Calculated properties

- the aqueous reaction H2O + AlCl2(SbH2)(H2O) → AlCl2(OH)(H2O) + SbH3, undissociated molecules at 1 mol/L in pure water, no explicit solvent: ωB97M-V/SMD//B3LYP-D4 (remark: checked against only a few measurements) Gibbs energy of reaction at 25 °C -84.5 kJ/mol, electronic energy of reaction -63.0 kJ/mol
- formation of Ti(OH)(OOH)(OSiH$_{3}$)$_{2}$ and SiH$_{3}$(OH) from H$_{2}$O$_{2}$ and Ti(OH)(OSiH$_{3}$)$_{3}$ in aqueous solution, 1 molar in pure water, molecules treated as undissociated, explicit solvent omitted: r2SCAN-D4/SMD//B3LYP-D4 (remark: checked against only a few measurements) Gibbs energy of reaction at 25 °C 4.9 kJ/mol
- aqueous reaction HF + H12OSi6 (SMILES O[SiH]1[SiH2][SiH2][SiH2][SiH2][SiH2]1) → SiHF(OH)(SiH2SiH2SiH2SiH2SiH3), 1 molar in pure water, molecules treated as undissociated, explicit solvent omitted: ωB97M-V/C-PCM//B3LYP-D4 (remark: checked against only a few measurements) Gibbs energy of reaction at 25 °C -108.6 kJ/mol
- formation of SiH$_{2}$(OH)(ONH$_{2}$) and AsH$_{3}$ from NH$_{2}$OH and SiH$_{2}$(OH)(AsH$_{2}$) in aqueous solution, 1 molar in pure water, molecules treated as undissociated, explicit solvent omitted: r2SCAN-D4/SMD//B3LYP-D4 (remark: checked against only a few measurements) Gibbs energy of reaction at 25 °C -67.8 kJ/mol
- formation of Si(ONH$_{2}$)(SiH$_{3}$)$_{2}$(OSiH$_{3}$) and H$_{2}$ from NH$_{2}$OH and SiH(SiH$_{3}$)$_{2}$(OSiH$_{3}$) in aqueous solution, 1 molar in pure water, molecules treated as undissociated, explicit solvent omitted: ωB97M-V/SMD//B3LYP-D4 (remark: checked against only a few measurements) Gibbs energy of reaction at 25 °C -66.4 kJ/mol, electronic energy of reaction -66.1 kJ/mol
- formation of GeF$_{2}$(OH)$_{2}$ and SiH$_{4}$ from H$_{2}$O and GeF$_{2}$(OH)(SiH$_{3}$) in aqueous solution, 1 molar in pure water, molecules treated as undissociated, explicit solvent omitted: LC-ωPBE-D3(BJ)/SMD//B3LYP-D4 (remark: checked against only a few measurements) Gibbs energy of reaction at 25 °C -5.5 kJ/mol
- formation of CdBr(OH)(H$_{2}$O)$_{2}$ and SeHBr from Br$_{2}$ and Cd(OH)(SeH)(H$_{2}$O)$_{2}$ in aqueous solution, 1 molar in pure water, molecules treated as undissociated, explicit solvent omitted: ωB97M-V/C-PCM//B3LYP-D4 (remark: checked against only a few measurements) Gibbs energy of reaction at 25 °C -106.1 kJ/mol
- the aqueous reaction HF + Si(NH2)3(NHSi(OH)3) → Si(NH2)4 + SiF(OH)3, undissociated molecules at 1 mol/L in pure water, no explicit solvent: r2SCAN-D4/SMD//B3LYP-D4 (remark: checked against only a few measurements; the continuum hydrates HF too weakly) Gibbs energy of reaction at 25 °C -67.9 kJ/mol
- Si(OH)$_{3}$(N(CH$_{3}$)(SiH$_{3}$)) + H$_{2}$O → SiH$_{3}$(NHCH$_{3}$) + Si(OH)$_{4}$ (in water), 1 molar in pure water, molecules treated as undissociated, explicit solvent omitted: ωB97M-V/SMD//B3LYP-D4 (remark: checked against only a few measurements) Gibbs energy of reaction at 25 °C -44.4 kJ/mol, electronic energy of reaction -28.4 kJ/mol
- the aqueous reaction Br2 + GeH2(GeH3)2 → GeH3Br + GeH2Br(GeH3), undissociated molecules at 1 mol/L in pure water, no explicit solvent: ωB97M-V/SMD//B3LYP-D4 (remark: checked against only a few measurements) Gibbs energy of reaction at 25 °C -241.0 kJ/mol, electronic energy of reaction -239.8 kJ/mol
- the aqueous reaction CH3C(O)OOH + H12OSi6 (SMILES O[SiH]1[SiH2][SiH2][SiH2][SiH2][SiH2]1) → CH3COOH + H12O2Si6 (SMILES O[SiH]1O[SiH2][SiH2][SiH2][SiH2][SiH2]1), undissociated molecules at 1 mol/L in pure water, no explicit solvent: LC-ωPBE-D3(BJ)/SMD//B3LYP-D4 (remark: checked against only a few measurements) Gibbs energy of reaction at 25 °C -507.8 kJ/mol
- conversion of H$_{2}$O$_{2}$ + Zr(OH)$_{3}$(OZrF$_{2}$(OH)) to ZrF$_{2}$(OH)(OOH) + Zr(OH)$_{4}$ in water, 1 molar in pure water, molecules treated as undissociated, explicit solvent omitted: ωB97M-V/C-PCM//B3LYP-D4 (remark: checked against only a few measurements) Gibbs energy of reaction at 25 °C -8.3 kJ/mol
- aqueous reaction H5FO9Si6 (SMILES F[Si]12O[SiH]3O[SiH]4O[SiH](O3)O[SiH](O[SiH](O4)O1)O2) + H2O → H7FO10Si6 (SMILES O[SiH]1O[SiH]2O[SiH](O1)O[SiH]1O[SiH](O2)O[Si](O)(F)O1), 1 molar in pure water, molecules treated as undissociated, explicit solvent omitted: r2SCAN-D4/SMD//B3LYP-D4 (remark: checked against only a few measurements) Gibbs energy of reaction at 25 °C 3.6 kJ/mol
- formation of H$_{2}$O and SiF$_{2}$(OH)(OGeH$_{3}$) from H$_{2}$O$_{2}$ and SiF$_{2}$(OH)(GeH$_{3}$) in aqueous solution, 1 molar in pure water, molecules treated as undissociated, explicit solvent omitted: ωB97M-V/C-PCM//B3LYP-D4 (remark: checked against only a few measurements) Gibbs energy of reaction at 25 °C -470.3 kJ/mol
- the aqueous reaction HF + Sc(OH)2(OScCl2(H2O))(H2O) → ScFCl2(H2O) + Sc(OH)3(H2O), undissociated molecules at 1 mol/L in pure water, no explicit solvent: LC-ωPBE-D3(BJ)/SMD//B3LYP-D4 (remark: checked against only a few measurements; the continuum hydrates HF too weakly) Gibbs energy of reaction at 25 °C -18.1 kJ/mol
- conversion of H$_{3}$PO$_{4}$ and Cd(OH)(SeH)(H$_{2}$O)$_{2}$ to P(O)(OH)$_{2}$(OCd(OH)(H$_{2}$O)$_{2}$) and SeH$_{2}$ in aqueous medium, 1 molar in pure water, molecules treated as undissociated, explicit solvent omitted: DLPNO-CCSD(T)/CBS//B3LYP-D4 plus ωB97M-V/SMD solvation (remark: checked against only a few measurements) Gibbs energy of reaction at 25 °C 11.8 kJ/mol
- formation of H$_{2}$O and Zn(OH)(OTeH)(H$_{2}$O)$_{2}$ from H$_{2}$O$_{2}$ and Zn(OH)(TeH)(H$_{2}$O)$_{2}$ in aqueous solution, 1 molar in pure water, molecules treated as undissociated, explicit solvent omitted: r2SCAN-D4/SMD//B3LYP-D4 (remark: checked against only a few measurements) Gibbs energy of reaction at 25 °C -186.2 kJ/mol